Simulation summary

Q: What does GGA-PBEsol give for As4 Co4 Cs1 Na1 (P4/mmm)?
A: The net magnetic moment is 0.00 μB/atom.

Task: estimate the r²SCAN result for Cu1 Nb3 S6 (P3m1).
Answer: net magnetic moment 0.08 μB/atom

Task: estimate the r²SCAN result for MoSi2-type Ti2Pd (I4/mmm).
Answer: net magnetic moment 0.00 μB/atom

Q: What does r2SCAN+D4 give for I3 O1 P1 (Pnma)?
A: The net magnetic moment is 0.00 μB/atom.

Task: estimate the r²SCAN result for Ca3 O5 Si1 (R-3).
Answer: net magnetic moment 0.00 μB/atom

Q: What does r²SCAN give for Al1 Co2 Si1 (Fm-3m)?
A: The net magnetic moment is 0.31 μB/atom.

Q: What does r2SCAN+rVV10 give for K2 O4 S1 (P-3m1)?
A: The net magnetic moment is 0.00 μB/atom.

Task: estimate the GGA-PBE result for Bi1 Eu1 I1 O2 (Cmcm).
Answer: net magnetic moment 1.39 μB/atom

Task: estimate the GGA-PBE result for Fe1 Ga2 (Fddd).
Answer: net magnetic moment 0.00 μB/atom

Q: What does r²SCAN give for Ga1 Zr1 (R-3m)?
A: The net magnetic moment is 0.00 μB/atom.

Task: estimate the r2SCAN+U+rVV10 result for Br5 Mn1 Ti1 (P-1).
Answer: net magnetic moment 0.00 μB/atom

Task: estimate the r²SCAN result for CIPS (CuInP2S6).
Answer: net magnetic moment 0.00 μB/atom

Task: estimate the r2SCANh result for Be1 Cl1 F1 (Pna2_1).
Answer: net magnetic moment 0.00 μB/atom

Task: estimate the GGA-PBE result for BiCdO2Cl (P21/m).
Answer: net magnetic moment 0.00 μB/atom

Q: What does r2SCAN+rVV10 give for O5 Rb2 Sn2 (C2/m)?
A: The net magnetic moment is 0.00 μB/atom.

Q: What does GGA-PBE give for Re1 Ta1 W2 (Pnma)?
A: The net magnetic moment is 0.00 μB/atom.

Q: What does r²SCAN give for Co2 Nb3 Si1 (Fd-3m) (remark: the magnetic order is undecided)?
A: The net magnetic moment is 0.40 μB/atom.

Task: estimate the GGA-PBE result for K4 O4 Pb1 (P-1).
Answer: net magnetic moment 0.00 μB/atom

Q: What does r2SCAN+rVV10 give for Br2 Tl1 (I4_1/a)?
A: The net magnetic moment is 0.00 μB/atom.

Task: estimate the r²SCAN result for Co4 H1 (Ibam).
Answer: net magnetic moment 1.40 μB/atom

Q: What does GGA-PBEsol give for delafossite CuCoO2 (R-3m)?
A: The net magnetic moment is 0.00 μB/atom.

Q: What does r²SCAN give for Li2 O4 Pb1 Sr1 (I-42m)?
A: The net magnetic moment is 0.00 μB/atom.

Q: What does r2SCAN+U give for F6 Mn1 Tl2 (P-3m1) (remark: the magnetic order is undecided)?
A: The net magnetic moment is 0.33 μB/atom.

Q: What does r2SCAN+rVV10 give for As1 Lu2 Se2 Tl1 (R-3m)?
A: The net magnetic moment is 0.00 μB/atom.

Task: estimate the GGA-PBE result for LuCoGa5 (P4/mmm).
Answer: net magnetic moment 0.00 μB/atom

Task: estimate the HSE result for Er2 O4 Sr1 (Pnma) (remark: 4f moments left out).
Answer: net magnetic moment 0.00 μB/atom

Task: estimate the r²SCAN result for Ca3 Lu1 (Pm-3m).
Answer: net magnetic moment 0.00 μB/atom

Q: What does r²SCAN give for Be2 Cu1 Pt1 (Fm-3m)?
A: The net magnetic moment is 0.00 μB/atom.

Q: What does HSE give for Cs2NaAlBr6 (Fm-3m)?
A: The net magnetic moment is 0.00 μB/atom.

Task: estimate the GGA-PBE result for Cs6 Pr4 Te9 (P2/m) (remark: 4f moments left out).
Answer: net magnetic moment 0.00 μB/atom

Q: What does r²SCAN give for KLi6TaO6 (R-3m)?
A: The net magnetic moment is 0.00 μB/atom.

Task: estimate the GGA-PBE result for Au1 Ba2 C2 (C2/m).
Answer: net magnetic moment 0.00 μB/atom